First-principles data

LaLuGeI2, sheet, +1.2% biaxial strain in its plane | DFT (PBEsol) | mean electron mass 0.24 m_e
AlN, sheet | PBEsol+D3(BJ) | mean electron mass 0.50 m_e
AsBiSe2Te [R3m, no. 160] | optB88-vdW | mean electron mass 0.34 m_e
CdZn3Te4 [R3m, no. 160] | DFT (PBE) | mean electron mass 0.07 m_e
NbOCl3 [P-421m], +3.6% uniaxial strain along [100] | rev-vdW-DF2 (remark: doubtful: the result may have an error that comes from the set-up or the analysis) | mean electron mass 4.49 m_e
In4SeS3 [P3m1] | DFT-LDA | mean electron mass 0.09 m_e
In2AlPAs2 [Imm2, no. 44], +4.5% shear strain between [010] and [001] | DFT (PBEsol) | mean electron mass 0.05 m_e
BaCaSn2O6 [P4/mmm, no. 123] | DFT-LDA | mean electron mass 0.22 m_e
strontium indium sulfide (SrIn2S4) [Cccm, no. 66] | PW91 | mean electron mass 0.28 m_e
In3GaAlP5 [Imm2, no. 44], +3.6% shear strain between [100] and [010] | LAK | mean electron mass 0.19 m_e
Al3BP4 [R3m, no. 160], on the lattice of Al3BAs4 | DFT-LDA | mean electron mass 0.18 m_e
Y3Sc2InN6 [Cm, no. 8], -2.25% biaxial strain in the (010) plane | DFT-LDA | mean electron mass 0.34 m_e
Mg4HfSiO8 [C2/m, no. 12], at 4 GPa | DFT (PBE) | mean electron mass 0.43 m_e
SnZnS2 [P-6m2, no. 187], at 0.5 GPa | rev-vdW-DF2 | mean electron mass 0.57 m_e
LaBiAl2O6 [P4/mmm, no. 123], on the lattice of LaYAl2O6 | DFT (PBE) | mean electron mass 0.42 m_e
boron phosphide (BP) [P-6m2, no. 187], +2% biaxial strain in the (0001) plane, other dimensions held | LDA (VWN) | mean electron mass 0.33 m_e; vs observed: unstrained BP (zincblende, F-43m): electron mass 0.67 m_e (300 K)
vacancy-ordered double perovskite cesium hexachloroplumbate(IV), +2.25% uniaxial strain along [111] | PBE+D3(BJ) | mean electron mass 0.65 m_e
InAl7P5As3 [Cm, no. 8] | DFT (PBE) (remark: doubtful) | mean electron mass 0.35 m_e
MgMnS2 [C2/m, no. 12], +1.5% shear strain between [001] and [010] | DFT (PBE) | mean electron mass 1.18 m_e
Sr2AlBiO6 [Fm-3m], at 3 GPa | rev-vdW-DF2 | mean electron mass 0.19 m_e
GeSi5N8 [I-4, no. 82], +1% biaxial strain in the (110) plane | DFT (PBEsol) | mean electron mass 0.69 m_e
CdMgTe2 [P3m1, no. 156], -0.8% biaxial strain in the (0001) plane | PBE+D3(BJ) | mean electron mass 0.12 m_e
KBe2BO3F2 [R32], at 5 GPa | DFT (PBEsol) | mean electron mass 0.57 m_e
LaLuAl2O6 [P4/nbm] | PBE+D3(BJ) | mean electron mass 0.66 m_e